compound	space group	functional	result	expt.
Tl2Sn2S3	C2/c	r²SCAN+rVV10	electron density-of-states effective mass 0.39 m₀; electron effective mass in the lightest direction 0.20 m₀; effective electron mass mn* in the direction of largest mass 0.85 m₀; splitting between the lowest and next conduction bands at the conduction band minimum 0.52 eV; DOS effective mass md* for holes 1.51 m₀; smallest principal effective mass of holes 0.37 m₀	-
HgXe3	P6_3/mmc	r²SCAN+D4	electron density-of-states effective mass 4.57 m₀; minimum CB to CB+1 separation ΔE_min around the CBM 0.00 eV; electron effective mass in the lightest direction 0.34 m₀; splitting between the lowest and next conduction bands at the conduction band minimum 0.02 eV; DOS effective mass md* for holes 10.30 m₀; smallest separation ΔE_min to the next band for near-edge hole states 0.00 eV	-
cubic ThTaN3	-	r²SCAN+rVV10	electron density-of-states effective mass 0.98 m₀; electron effective mass in the lightest direction 0.22 m₀; effective electron mass mn* in the direction of largest mass 0.22 m₀; splitting between the lowest and next conduction bands at the conduction band minimum 0.00 eV; DOS effective mass md* for holes 0.54 m₀; smallest principal effective mass of holes 0.30 m₀	-
AgBr	Cmcm	r²SCAN+rVV10	electron density-of-states effective mass 0.22 m₀; electron effective mass in the lightest direction 0.21 m₀; effective electron mass mn* in the direction of largest mass 0.24 m₀; splitting between the lowest and next conduction bands at the conduction band minimum 2.04 eV; DOS effective mass md* for holes 3.71 m₀; smallest principal effective mass of holes 0.47 m₀	AgBr (Fm-3m): hole mass 0.79 m_e (single crystal, polaron mass; one of two values from band anisotropy, cyclotron resonance); AgBr (rocksalt, Fm-3m): electron mass 0.288 m_e (polaron mass, cyclotron resonance)